Calculated properties

crystal, symmetry, system, method, remark, density of states within about 0.2 eV of the Fermi level [states/eV per atom]
tetragonal Ga₃NSb₂, I4̄m2, "(100) surface, 5.8 Å film", RPBE, -, 0.220
tetragonal SnAuCu, I4/mmm, "(001) surface, 6.4 Å film", r²SCAN, doubtful, 0.337